DFT results

gas-phase DEA reaction SnF4 + e⁻ → SnF3 + F⁻; r2SCAN-D4//ωB97X-D3(BJ) (remark: not checked against measurements); thermochemical threshold at 0 K 1.17 eV
amorphous InGaZnO4 with 6.9 OH per nm², reaction O-H* + Hf(NMe2)4 → O-Hf(NMe2)3* + HNMe2 (Hf(NMe2)4 = tetrakis(dimethylamido)hafnium) at a full inhibitor layer of (dimethylamino)trimethylsilane (bound by SiMe3(NMe2) + H* → SiC3H9* + C2H7N; 3.4 per nm²), 1.16 nm² cell; r2SCAN+rVV10 (remark: a surface atom is drawn up, over an unknown barrier; an unconfirmed saddle; one patch of a glass that a learned potential made; the slab has a lower form); transition-state H–N distance (reacting atoms) 1.33 angstrom; transition-state Hf–O distance (reacting atoms) 2.40 angstrom; transition-state O–H distance (reacting atoms) 1.22 angstrom; transition-state Hf–N distance (reacting atoms) 2.23 angstrom
a free-standing (001) film of 5 cation layers cut from tetragonal (P42/nmc) ZrO2, indexed on a 3.6 × 3.6 × 5.2 Å cell, bare; r2SCAN+rVV10 (remark: not checked against measurements); specific surface energy (mean of both faces) 1.64 J/m²; relative energy ΔE referenced to monoclinic P21/c bulk 590.3 meV per cation; ΔE_bulk of the parent phase relative to the m-phase (P21/c) 60.9 meV per cation; absolute electrostatic potential energy difference between the vacuum regions on either side of the slab 0.01 eV
HfCp(NMe2)3 adsorbed on bare NiAl(110), intact molecule, surface coverage 1.08 nm^-2; r2SCAN+rVV10; surface distortion energy 0.45 eV; distortion energy of the adsorbate, E_dist,ads 0.89 eV; interaction energy between the deformed adsorbate and the deformed surface -2.50 eV; E_c^nl contribution to E_ads -0.85 eV
bond cleavage in gaseous WO2Cl2⁻ yielding WO2Cl⁻ and a neutral Cl atom; ωB97M-V//ωB97X-D3(BJ) (remark: not checked against measurements); dissociation energy (T = 0 K) 4.23 eV
HfI4 adsorbed at the bare (001) face of monoclinic WO3, intact molecule, surface coverage 0.92 nm^-2; r2SCAN+rVV10 (remark: not checked against measurements); adsorption energy (negative if bound) -1.82 eV
Ge-doped Pca21 ZrO2, 12.5% of cation sites, with (100)-layered dopants occupying adjacent cation planes in sequence, Zr28Ge4O64 supercell, zero stress; LDA (remark: not checked against measurements); polycrystalline bulk modulus in the Hill approximation 210 GPa; Hill average of the shear modulus, μ_H 98 GPa
splitting of surface-bound SiH4 into surface-bound SiH3 and one hydrogen adatom on the nickel/silicon-terminated (010) face of NiSi (b the shortest axis, c the longest); harmonic transition-state theory on rev-vdW-DF2 (remark: this method missed its lab check on barriers); log10 of the forward rate constant in s⁻¹ at 200 °C 12.1; log10 of the forward rate constant in s⁻¹ at 300 °C 12.3; log10 of the forward rate constant in s⁻¹ at 400 °C 12.4; log10 of the reaction probability per gas-surface collision at 300 °C 0.0